Compound & Case & Functional & Remark & Core-level Co 2p3/2 binding-energy shift (relative to the substrate's own line) [eV] & Initial-state part of the Co 2p3/2 shift (relative to the substrate's own line) [eV] & Final-state (screening) part of the Co 2p3/2 shift (relative to the substrate's own line) [eV] \\
\hline
clean Co(0001) surface & surface Co atom (bonded to 9 Co, and to C and S of the adsorbate; 0.3 Å above the adsorbate-free surface's top heavy atom) beside reacted thiophene (rearranged), coverage 1.19 per nm² & r2SCAN ΔSCF on r2SCAN+rVV10 geometries & its lab check passed, but had no case like this; other products may be lower; about the mean of a spin-split line & -0.04 & -0.22 & 0.18 \\